[r2SCAN molecular dynamics] Si(111) with a monolayer of H in on-top sites (one per top-layer Si), recoil ejection of Si from the surface, kick along the outward normal to the Si atom, which has 4 Si-Si bonds to the surface and lies 2.26 Å below the highest atom, 1.15 nm² cell at 0 K (remark: this method missed its lab check on differences between elements' cohesive energies; from the kinematics of one elastic head-on hit from behind, so not a sputtering threshold): minimum He ion energy needed to transfer the threshold recoil energy = 29.6 eV, minimum Ne ion energy needed to transfer the threshold recoil energy = 13.3 eV, minimum Ar ion energy needed to transfer the threshold recoil energy = 13.3 eV, minimum Kr ion energy needed to transfer the threshold recoil energy = 17.2 eV, minimum Xe ion energy needed to transfer the threshold recoil energy = 22.3 eV, critical electron-beam energy for recoil ejection = 145 keV